Simulation summary

With r2SCAN shifted to the HSE06 gap, we obtain for Cs2Ag(CO3)2 (C2/m) a refractive index at 589 nm (along b) of 1.21, a refractive index at 589 nm (along a) of 1.65 and a refractive index at 589 nm (perpendicular to the ab plane) of 1.86.

Calculations on FeCu5Al2 (P4/mmm) with r2SCAN meta-GGA yield a states at the Fermi level per eV per atom of its element (Fe 3d) of 1.06, a states at the Fermi level per eV per atom of its element (Cu 3d) of 0.088 and a states at the Fermi level per eV per atom of its element (Al 3p) of 0.30.

Calculations on BaMgHgF6 (Imma) with r2SCAN meta-GGA yield a formation energy of -3.18 eV per atom.

With r2SCAN shifted to the HSE06 gap, we obtain for K2Zn2O3 (P21/c) a refractive index at long wavelengths of 1.81, an electronic permittivity of 3.29, a refractive index at 589 nm of 1.87, a birefringence at long wavelengths of 0.028, a birefringence at 589 nm of 0.031 and a Abbe number of 18.

With r2SCAN+rVV10, we obtain for potassium yttrium zirconium telluride (K3Y3ZrTe8) (R-3m) a field gradient Vzz (K) of -1.01 ×10²¹ V/m², a field gradient's asymmetry (K) of 0.20, a quadrupole coupling size (K) of 1.47 MHz, a highest NQR line (K) of 0.740 MHz, a field gradient Vzz (Y) of -0.79 ×10²¹ V/m² and a field gradient's asymmetry (Y) of 0.11.

With r2SCAN meta-GGA, we obtain for AmPN3 (C2221) a site moments (Am) of 4.84 μB.

Calculations on the Fe-Co compound Fe3Co4 (R-3m) with r2SCAN meta-GGA yield an electrons per atom (filled shells, Fe 3d) of 6.7, a band centre from the Fermi level (filled shells, Fe 3d) of -3.31 eV, an electrons per atom (filled shells, Co 3d) of 7.8 and a band centre from the Fermi level (filled shells, Co 3d) of -2.97 eV.

Calculations on the Ti-V-Ga compound Ti2VGa3 (Immm) with r2SCAN meta-GGA yield a mean spins with what they induce (V) of 0.67 μB.

With r2SCAN meta-GGA, we obtain for barium praseodymium titanium oxide (BaPr2Ti3O10) (Cmcm) an electrons per atom (filled shells, O 2p) of 4.9 and a band centre from the valence band top (filled shells, O 2p) of -2.09 eV.

With r2SCAN meta-GGA, we obtain for magnesium manganese boride (MgMnB4) (Cmmm) an elastic constant (C11) of 527 GPa, an elastic constant (C12) of 73.6 GPa, an elastic constant (C13) of 46.5 GPa, an elastic constant (C22) of 504 GPa, an elastic constant (C23) of 62.4 GPa and an elastic constant (C33) of 375 GPa.

With r2SCAN meta-GGA, we obtain for the Fe-Pt compound Fe2Pt (Pnma) a mean Bader charge (Fe) of 0.52 e and a mean Bader charge (Pt) of -1.04 e.

With r2SCAN meta-GGA, we obtain for the Ti-Co-Cu-In compound TiCoCuIn (F-43m) a states at the Fermi level per eV per atom of its element (Ti 3d) of 0.90, a states at the Fermi level per eV per atom of its element (Co 3d) of 0.42, a states at the Fermi level per eV per atom of its element (Cu 3d) of 0.16, a states at the Fermi level per eV per atom of its element (In 5s) of 0.009 and a states at the Fermi level per eV per atom of its element (In 5p) of 0.14.

With r2SCAN+rVV10, we obtain for cesium rubidium niobium iodide (CsRbNbI6) (C2) a sizes of spin moments (with spin-orbit coupling, Nb) of 0.80 μB and a net spin moment (with spin-orbit coupling) of 1.00 μB per formula unit.

With r2SCAN+rVV10, we obtain for C8H8O3 (P-1) an electron mass (at 19° from the normal to the bc plane) of 4.0 m_e and an electron mass (at 20° from b) of 5.7 m_e.

Calculations on calcium nickel palladium arsenide (CaNiPdAs2) (I-4m2) with r2SCAN meta-GGA yield a mean Bader basin volume (Ca) of 13.6 Å³, a mean Bader basin volume (Ni) of 14.2 Å³, a mean Bader basin volume (Pd) of 18.8 Å³ and a mean Bader basin volume (As) of 21.0 Å³.

With r2SCAN meta-GGA, we obtain for Sc2Ni3IrSn4 (P-4m2) a plasma frequency of 4.15 eV, a rms Fermi velocity of 4.93 ×10⁵ m/s, a resistivity times mean free path of 14.8 ×10⁻¹⁶ Ω m², a lowest plasma frequency of 4.07 eV, a highest plasma frequency of 4.19 eV and a resistivity times mean free path along best axis of 14.2 ×10⁻¹⁶ Ω m².

Calculations on Ba2Eu2BiSbO (I4mm) with r2SCAN+rVV10 yield a field gradient Vzz (Eu) of -18.7 ×10²¹ V/m², a field gradient's asymmetry (Eu) of 0.08, a quadrupole coupling size (Eu) of 409 MHz, a highest NQR line (Eu) of 123 MHz, a field gradient Vzz (Bi) of -0.48 ×10²¹ V/m² and a field gradient's asymmetry (Bi) of 0.00.

With HSE06 hybrid DFT, we obtain for ordered PbZr0.75Ti0.25O3 (P1) a calculated band gap of 3.97 eV.

With r2SCAN meta-GGA, we obtain for the Ti-Nb-Co compound Ti4NbCo5 (P4/mmm) a net magnetic moment of 0.55 μB per atom.

Calculations on Y6GeTe2Se3 (C2/m) with r2SCAN+rVV10 yield a wavelength (dip in reflectance) of 680 nm and a reflectance (dip in reflectance) of 21 %.

Calculations on Ba2SrPt2 (P4/mbm) with r2SCAN meta-GGA yield a resistivity times mean free path along worst axis of 56.7 ×10⁻¹⁶ Ω m².

Calculations on the Sr-Ir-Al compound Sr2IrAl2 (R-3m) with r2SCAN meta-GGA yield an interband ε2 (3 eV) of 5.2 and an interband ε2 (5 eV) of 3.9.

With HSE06 hybrid DFT, we obtain for Li4Ge5O12 (P-1) a calculated least direct gap of 5.11 eV and a calculated band gap with spin-orbit coupling of 5.09 eV.

With r2SCAN meta-GGA, we obtain for Sr2Ag2In (C2/c) a plasma frequency of 2.90 eV, a rms Fermi velocity of 3.80 ×10⁵ m/s, a resistivity times mean free path of 24.6 ×10⁻¹⁶ Ω m², a lowest plasma frequency of 2.59 eV, a highest plasma frequency of 3.28 eV and a resistivity times mean free path along best axis of 20.6 ×10⁻¹⁶ Ω m².

Calculations on the Ta-Mn-Pd compound Ta5Mn4Pd (P4/mmm) with r2SCAN meta-GGA yield a mean Bader charge (Ta) of 0.78 e, a mean Bader charge (Mn) of -0.72 e and a mean Bader charge (Pd) of -1.02 e.

Calculations on Sc4Ni2CuAg (R-3m) with r2SCAN meta-GGA yield an electrons per atom (filled shells, Sc 3d) of 1.9, a band centre from the Fermi level (filled shells, Sc 3d) of -1.95 eV, an electrons per atom (filled shells, Ni 3d) of 8.9, a band centre from the Fermi level (filled shells, Ni 3d) of -1.95 eV, an electrons per atom (filled shells, Cu 3d) of 9.7 and a band centre from the Fermi level (filled shells, Cu 3d) of -3.51 eV.

Calculations on BaZnF4 (I4/mcm) with r2SCAN meta-GGA yield a calculated band gap of 5.10 eV.

Calculations on titanium cobalt rhodium arsenide (Ti2CoRhAs2) (Pm) with r2SCAN meta-GGA yield a shear modulus of 76.9 GPa, a Young's modulus of 201 GPa, a Poisson ratio of 0.31, a density of 7.24 g/cm³, a hydrostatic bulk modulus of 172 GPa and a universal anisotropy index of 0.13.

With r2SCAN meta-GGA, we obtain for barium nickel silicide (BaNiSi3) (Cmcm) a quadrupole coupling size (Ni) of 3.35 MHz and a highest NQR line (Ni) of 1.87 MHz.

With r2SCAN meta-GGA, we obtain for titanium rhenium silicide (TiReSi) (P-62m) an elastic constant (C11) of 444 GPa, an elastic constant (C12) of 164 GPa, an elastic constant (C13) of 147 GPa, an elastic constant (C33) of 354 GPa and an elastic constant (C44) of 159 GPa.

With r2SCAN meta-GGA, we obtain for Co2RhGa3 (P4/mmm) an electrons per atom (filled shells, Ga 4p) of 2.3 and a band centre from the Fermi level (filled shells, Ga 4p) of -4.70 eV.

With r2SCAN+rVV10, we obtain for rubidium barium neptunium selenide (Rb3Ba2NpSe6) (C2/m) an electrons per atom (filled shells, Rb 4p) of 6.0, a band centre from the valence band top (filled shells, Rb 4p) of -10.42 eV, an electrons per atom (filled shells, Ba 5p) of 6.0, a band centre from the valence band top (filled shells, Ba 5p) of -12.06 eV, an electrons per atom (filled shells, Np 6d) of 2.5 and an electrons per atom (filled shells, Np 5f) of 3.9.